Calculated properties

HSE06@PBE gives a sheet of HfNBr an electron affinity of 3.5 eV.
GGA-PBEsol predicts that PdBi in P63/mmc has a lowest optical phonon at the zone centre (negative if imaginary) of 91.84 cm⁻¹.
GGA-PBEsol gives MgBi2 in Cmcm a density of states within about 0.2 eV of the Fermi level of 0.529 states/eV per atom.
SevenNet-0 (machine-learned potential) predicts that Ba3V2O7 in I4/mmm (remark: without LO-TO splitting) has a highest zone-center phonon of 574 cm⁻¹.
LDA predicts that NiClI in R3m has a bulk modulus of 35 GPa.
WC predicts that In2NP in R3m (+1% biaxial strain in the (0001) plane) has a volume of 21 Å³ per atom.
GGA-PBE predicts that WRuIr2O8 in Pmmm has a lattice constant a of 3.126 Å, a lattice constant b of 6.482 Å, a lattice constant c of 6.562 Å, a density of 9.956 g/cm³, a mean distance to the nearest neighbour of 1.981 Å and a shortest distance from Ru to its first shell of neighbours of 1.970 Å.
GGA-PBEsol predicts that Fe2Co2PtNi in Amm2 (+2.4% biaxial strain in the (010) plane) has a volume of 12 Å³ per atom.
LDA gives ScGaAlN3 in I4mm (remark: doubtful) an electron effective mass of 0.23 electron masses.
GW (G0W0@PBE) predicts that RbMgF3 in Pm-3m (on the lattice of CsMgF3) has a calculated band gap of 10.2 eV.
GGA-PBE gives Hf2TiO6 in P-3m1 (on the lattice of Hf2ZrO6) a hole mass (harmonic mean over directions) of 0.728 m_e.
GGA-PBE predicts that La2ScAlO6 in P4/mmm has a hole mass (harmonic mean over directions) of 0.762 m_e.
GGA-PBE predicts that a sheet of W2MoS6 (+0.5% biaxial strain in its plane) has a hole mass (harmonic mean over directions) of 2.112 m_e, an energy relative to the unstrained cell of 0.805 meV/atom and a mean in-plane stress, positive in tension of 0.869 N/m.
GGA-PBE gives Ir2CoNi5Si8 in Pm (at 6 GPa) a lattice constant a of 5.224 Å, a lattice constant b of 3.291 Å, a lattice constant c of 11.57 Å, a density of 8.025 g/cm³, a mean distance to the nearest neighbour of 2.289 Å and a shortest distance from Co to its first shell of neighbours of 2.240 Å.
GGA-PBE gives KBiNb2O6 in P4/mmm (at 5 GPa) a volume of 13 Å³ per atom.
PBE+D3(BJ) predicts that WTiS2Te2 in P-6m2 has a magnetic moment of 0.1 μB per atom.